DFT results

DFT-r2SCAN gives NbCoNi6 in C2/m an enthalpy of formation of -0.1 eV/atom.